Computed values

| Compound | Space group | Case | measured | Theory | Remark | Result |
|---|---|---|---|---|---|---|
| TaWSi4 | C2/m | Sb substituting for Si (next to 5 Si, 4 Ta and 1 W), 1 in 24 | - | DFT (r2SCAN) | - | lattice constant a 12.64 Å; lattice constant b 3.265 Å; lattice constant c 8.638 Å; mean distance from the doped site to its 10 nearest neighbours 2.735 Å; change in volume per atom 1.810 % |
| IrSn | P-3m1, trigonal | Li atom occupying an Ir lattice site, 1 out of 18 | - | DFT (r2SCAN) | - | lattice constant a 3.999 Å; lattice constant c 5.628 Å; mean distance from the doped site to its 8 nearest neighbours 2.795 Å; change in volume per atom 0.371 % |
| InAlP2 | Pm, monoclinic | Se atom occupying a P lattice site (site 1 of 6), 1 out of 12 | - | DFT (r2SCAN) | - | lattice constant a 7.077 Å; lattice constant b 4.021 Å; lattice constant c 9.809 Å; mean distance from the doped site to its 4 nearest neighbours 2.660 Å; change in volume per atom 1.337 % |
| D022 TiAl3 | I4/mmm | Mn substituting for Ti, 1 in 9 | - | DFT (PBEsol) | - | lattice constant a 3.809 Å; lattice constant c 8.480 Å; mean distance from the doped site to its 12 nearest neighbours 2.774 Å; change in volume per atom -1.213 % |
| Y3MnAl3Ge2 | P-62m, hexagonal | - | - | DFT (PBEsol) | - | lattice constant a 6.889 Å; lattice constant c 4.170 Å; density 5.308 g/cm³; mean distance to the nearest neighbour 2.713 Å; mean distance from Ge to its 9 nearest neighbours 2.871 Å |
| TaAu4 | C2/m | Cd substituting for Au (site 2 of 2), 1 in 24 | - | DFT (r2SCAN) | - | lattice constant a 8.950 Å; lattice constant b 4.260 Å; lattice constant c 6.298 Å; mean distance from the doped site to its 12 nearest neighbours 2.930 Å; change in volume per atom 0.618 % |
| YSc4Al3N8 | R3m, rhombohedral | - | - | DFT (r2SCAN) | - | lattice constant a 3.109 Å; lattice constant c 60.77 Å |
| NaAg2InCl6 | R3 | Cd substituting for In, 25% Cd | - | DFT (r2SCAN) | - | lattice constant a 6.760 Å; lattice constant c 18.38 Å; mean distance from the doped site to its 6 nearest neighbours 2.648 Å; change in volume per atom -0.180 % |
| CaNb6Sn6 | P6/mmm, hexagonal | Bi atom occupying a Sn lattice site (site 2 of 3), 1 out of 18 | - | DFT (r2SCAN) | - | lattice constant a 5.796 Å; lattice constant c 9.710 Å; mean distance from the doped site to its 6 nearest neighbours 2.955 Å; change in volume per atom 0.169 % |
| ScIn3Ga4N8 | Pm, monoclinic | Zn atom occupying an In lattice site (site 2 of 3), 1 out of 6 | - | DFT (r2SCAN) | - | lattice constant a 5.807 Å; lattice constant b 3.326 Å; lattice constant c 10.82 Å; mean distance from the doped site to its 4 nearest neighbours 2.038 Å; change in volume per atom -1.567 % |
| BaTiO3 | C222_1, orthorhombic | Bi atom occupying a Ba lattice site (site 1 of 2), 1 out of 6 | - | DFT (PBEsol) | - | lattice constant a 5.713 Å; lattice constant b 9.850 Å; lattice constant c 13.88 Å; change in volume per atom -0.034 % |
| CuCr5Se8 | I-4m2, tetragonal | Zn atom occupying a Cr lattice site (4-fold site), 1 out of 10 | - | DFT (PBEsol) | - | lattice constant a 7.301 Å; lattice constant c 10.30 Å; mean distance from the doped site to its 4 nearest neighbours 2.418 Å; change in volume per atom -0.147 % |
| Ag2HgSnS2Se2 | C2, monoclinic | As atom occupying a S lattice site, 1 out of 8 | - | DFT (r2SCAN) | - | lattice constant a 13.53 Å; lattice constant b 5.878 Å; lattice constant c 5.889 Å; mean distance from the doped site to its 4 nearest neighbours 2.551 Å; change in volume per atom 0.425 % |
| Ca8As5P | I-4, tetragonal | - | - | DFT (r2SCAN) | - | lattice constant a 8.877 Å; lattice constant c 8.909 Å |
| Hf2Si | I4/mcm | Lu substituting for Hf, 1 in 16 | - | DFT (r2SCAN) | - | lattice constant a 6.586 Å; lattice constant c 5.183 Å; mean distance from the doped site to its 15 nearest neighbours 3.198 Å; change in volume per atom 1.110 % |
| AgCu8 | I4/mmm | In substituting for Ag, 1 in 5 | - | DFT (r2SCAN) | - | lattice constant a 2.630 Å; lattice constant c 31.78 Å; mean distance from the doped site to its 12 nearest neighbours 2.736 Å; change in volume per atom 0.710 % |
| Ca2Rh4NiB4 | Fmmm | Co substituting for Rh (site 1 of 2), 1 in 12 | - | DFT (r2SCAN) | - | lattice constant a 5.456 Å; lattice constant b 9.317 Å; lattice constant c 11.18 Å; mean distance from the doped site to its 4 nearest neighbours 2.094 Å; change in volume per atom -0.817 % |
| Cu2Sb-type MnAlGe | - | vanadium atom occupying a Mn lattice site, 1 out of 8 | - | DFT (r2SCAN) | - | lattice constant a 3.878 Å; lattice constant c 5.991 Å; mean distance from the doped site to its 12 nearest neighbours 2.665 Å; change in volume per atom 1.217 % |
| Au3Sb2 | R-3m, rhombohedral | As atom occupying a Sb lattice site, 1 out of 14 | - | DFT (r2SCAN) | - | lattice constant a 3.976 Å; lattice constant c 24.35 Å; mean distance from the doped site to its 6 nearest neighbours 2.723 Å; change in volume per atom -0.969 % |
| Ba2SnAl | Cm | - | - | DFT (r2SCAN) | - | lattice constant a 8.019 Å; lattice constant b 4.629 Å; lattice constant c 9.822 Å; density 3.982 g/cm³; mean distance to the nearest neighbour 3.108 Å; mean distance from Al to its 3 nearest neighbours 2.776 Å |
| Ba3MgY3Se8 | R-3m | - | - | DFT (r2SCAN) | - | lattice constant a 8.384 Å; lattice constant c 22.39 Å |
| RuNiGaAl | Pmmm | - | - | DFT (r2SCAN) | - | lattice constant a 3.031 Å; lattice constant b 4.068 Å; lattice constant c 4.091 Å |
| B2 ZrCo | Pm-3m, cubic | - | a = 3.181 Å (CsCl type), density 7.7 g/cm³ | DFT (r2SCAN) | not the ground state | lattice constant a 3.207 Å; density 7.558 g/cm³; mean distance to the nearest neighbour 2.778 Å; shortest distance between two atoms 2.778 Å |
| Rb2NiAs2 | Cmcm | - | - | DFT (r2SCAN) | - | lattice constant a 6.882 Å; lattice constant b 14.25 Å; lattice constant c 5.923 Å |
| Ag2ZnSiO4 | Pc, monoclinic | Be atom occupying a Zn lattice site, 1 out of 4 | - | hybrid DFT (HSE06) | - | lattice constant a 5.384 Å; lattice constant b 5.427 Å; lattice constant c 8.755 Å; mean distance from the doped site to its 4 nearest neighbours 1.668 Å; change in volume per atom -3.896 % |
| ThTl2F6 | P-62m, hexagonal | - | - | DFT (r2SCAN) | - | lattice constant a 6.866 Å; lattice constant c 3.844 Å |
| L12-ordered Fe3Pt | - | Co atom occupying a Pt lattice site, 1 out of 8 | - | DFT (r2SCAN) | - | lattice constant a 3.729 Å; mean distance from the doped site to its 12 nearest neighbours 2.591 Å; change in volume per atom -1.121 % |
| Fe2RhPd | P4/mmm | - | - | DFT (PBEsol) | - | lattice constant a 2.700 Å; lattice constant c 7.073 Å |
| Y2Sc2GaN5 | R3m, rhombohedral | Si atom occupying a N lattice site (next to 3 Ga and 3 Y), 1 out of 15 | - | DFT (r2SCAN) | - | lattice constant a 3.335 Å; lattice constant c 40.51 Å; mean distance from the doped site to its 6 nearest neighbours 2.430 Å; change in volume per atom 5.756 % |
| InS | Pnnm, orthorhombic | Zn atom occupying an In lattice site, 1 out of 16 | - | DFT (r2SCAN) | - | lattice constant a 4.556 Å; lattice constant b 10.71 Å; lattice constant c 3.958 Å; mean distance from the doped site to its 4 nearest neighbours 2.481 Å; change in volume per atom -2.667 % |
| ZnTa2N4 | I4_1/amd, tetragonal | Li atom occupying a Zn lattice site, 1 out of 4 | - | DFT (r2SCAN) | - | lattice constant a 6.173 Å; lattice constant c 8.762 Å; mean distance from the doped site to its 4 nearest neighbours 2.112 Å; change in volume per atom 0.424 % |
| La2Pt5Zn5 | Pmmm | - | - | DFT (r2SCAN) | - | lattice constant a 4.269 Å; lattice constant b 5.362 Å; lattice constant c 9.526 Å |